First-principles data

- HfVSi<sub>4</sub> (space group Amm2): vdW-DF-C09 DOS near E<sub>F</sub> (about ±0.2 eV) 0.599 states/eV per atom